Calculated properties

compound, space group, theory, lowest zone-centre optic mode frequency (negative when imaginary) [1/cm]
MgTlO6I, P312, GGA-PBEsol, 91.67